1. N dangling bond (backed by two Si and one Ga) near the interface of Si3N4 on the polar faces of Al0.25Ga0.75N, 1.3 Å into amorphous Si3N4 from interface 1 (metal-polar Al0.25Ga0.75N(0001)/Si3N4): HSE06 (remark: one site in one model; the carrier is trapped on other atoms nearby; this method missed its lab check; includes rebonding) vertical level above valence band of Al0.25Ga0.75N (charge 0 to -1) 3.06 eV, relaxation energy after the vertical transition (charge 0 to -1) 1.80 eV, mass-weighted displacement ΔQ between the charge states (0/-1) 4.8 amu^½ Å